Simulation summary

With optB86b-vdW, we obtain for tetragonal Pt₂AuIn (#123) a DOS near E_F (about ±0.2 eV) of 0.185 states/eV per atom and a Fermi-surface average of v_F of 5.012 10⁵ m/s.

Calculations on Hf3CO2 (Immm) (-1% biaxial strain in the (001) plane) with vdW-DF-cx yield a DOS near E_F (about ±0.2 eV) of 0.285 states/eV per atom.

Calculations on tetragonal PtNi₃Si₂ (#99) with MS2 yield a DOS near E_F (about ±0.2 eV) of 0.202 states/eV per atom.

Calculations on tetragonal LaScPt₂Zn (#119) (+3% (001) biaxial strain, out-of-plane dimension fixed) with WC yield a DOS near E_F (about ±0.2 eV) of 0.767 states/eV per atom.

With MS0, we obtain for rhombohedral Ti₂C (dititanium carbide) (#166) a DOS near E_F (about ±0.2 eV) of 0.657 states/eV per atom and a Fermi-surface average of v_F of 2.997 10⁵ m/s.

With PBEsol, we obtain for VPt3 (Pm-3m) a DOS near E_F (about ±0.2 eV) of 1.073 states/eV per atom, a Fermi-surface average of v_F of 2.664 10⁵ m/s, a degree of spin polarisation around E_F of 72.83 % and a largest atomic spin magnetic moment of 1.415 μ_B. As measured, VPt3 (phase not stated) has an ordered moment of 1 μB (for V, 1.7 K, atomically ordered).

With LDA, we obtain for cubic ScZrRuIr (#216) a DOS near E_F (about ±0.2 eV) of 0.256 states/eV per atom, a G_H of 84.82 GPa, a Hill-averaged Young's modulus of 223.4 GPa, an elastic tensor component C11 of 324.9 GPa, an elastic tensor component C12 of 142.3 GPa and an elastic tensor component C44 of 80.77 GPa.

With PBEsol, we obtain for Zr3MoPd2Si3 (Amm2) a DOS near E_F (about ±0.2 eV) of 0.496 states/eV per atom, a G_H of 79.19 GPa, a Hill-averaged Young's modulus of 207.2 GPa, an isotropic Poisson ratio (VRH) of 0.308, a longitudinal sound speed in the polycrystalline material of 6.135 km/s and a speed of sound (shear waves, polycrystal) of 3.230 km/s.

With HSE06, we obtain for cubic MgPdCuSi (#216) a DOS near E_F (about ±0.2 eV) of 0.212 states/eV per atom and a Fermi-surface average of v_F of 11.97 10⁵ m/s.

Calculations on orthorhombic Sc₃Ru₂Pt (#65) (at the lattice parameters of Sc₃Ru₂Ni) with r2SCAN+rVV10 yield a DOS near E_F (about ±0.2 eV) of 0.393 states/eV per atom.

With vdW-DF-cx, we obtain for Au2CuSn (R3m) (-1.5% biaxial strain in the (10-10) plane, other dimensions held) a DOS near E_F (about ±0.2 eV) of 0.347 states/eV per atom, a Fermi-surface average of v_F of 9.639 10⁵ m/s, an E(ε) − E(0) of 5.785 meV per atom and a mean in-plane stress σ_∥ (positive = tensile) of -3.299 GPa.

Calculations on rhombohedral Hf₂SnN (#166) with HISS yield a DOS near E_F (about ±0.2 eV) of 0.433 states/eV per atom and a Fermi-surface average of v_F of 6.754 10⁵ m/s.